First-principles data

Q: What does PBE give for tetragonal Cs2Ca2Br5Cl (I4/mmm) (remark: doubtful: the cell and its end members may not have kept one structure)?
A: The excess enthalpy over a mechanical mixture of Pm-3m CsCaBr3 and Pm-3m CsCaCl3 is 1.410 meV atom⁻¹.